{"compound": "GeScY", "space_group": "P4/nmm", "method": "r²SCAN", "volume [Å³ per atom]": 23.2}